Calculated properties

ordered Hf0.5Zr0.5O2 (space group Pc, no. 7), silver substituting for hafnium, polar orthorhombic phase, Hf and Zr in alternate (001) planes, charge -1, atom: Ag with 6 O at 2.02 to 2.58 Å, part of the defect by r2SCAN → ground-state q_Bader(Ag) 1.20 e
Ag_Ni substitutional defect in amorphous Ni50Zr50, mean over sites by r2SCAN (remark: a learned potential made the glass) → Bader effective charge of Ag, positive for electron loss -1.40 e, volume enclosed by the zero-flux surfaces around Ag 23.1 Å3, atomic magnetic moment of Ag 0 μ_B, distance from Ag to its nearest neighbor 2.62 Å